Q: What does DFT-r2SCAN give for cleavage fracture on a (100) plane decorated with Rh_Cu substitutional defects in Cu (Fm-3m, #225) (Rh coverage 3.92 atoms nm⁻² or 1 per 4 primitive 1×1 cells, no net cell charge, cleavage through a 1.79 Å interlayer gap)?
A: The energy per unit area to pull the two half-crystals rigidly apart by 0.25 Å is 0.295 J m-2, the energy per unit area to pull the two half-crystals rigidly apart by 0.45 Å is 0.751 J m-2, the energy per unit area to pull the two half-crystals rigidly apart by 0.56 Å is 1.029 J m-2, the energy per unit area to pull the two half-crystals rigidly apart by 0.65 Å is 1.258 J m-2, the energy per unit area to pull the two half-crystals rigidly apart by 0.9 Å is 1.854 J m-2 and the energy per unit area to pull the two half-crystals rigidly apart by 1.4 Å is 2.734 J m-2.